DFT results

AgC4N3 [Ima2] by G₀W₀@r²SCAN → bandgap calculated with G0W0 5.84 eV
BeTe [F-43m] by G₀W₀@r²SCAN → bandgap calculated with G0W0 3.26 eV; vs experimental value: band gap = 2.8 eV